Computed values

- ThAu2 [P6/mmm]: PBE formation energy per atom -0.74 eV/atom
- EuAuGe [P-6m2, hexagonal]: r2SCAN crystal density 10.13 g/cm³, ΔE vs. competing phases 16 meV/atom, cohesion energy 3.96 eV/atom, density of states at the Fermi energy 0.63 per eV per atom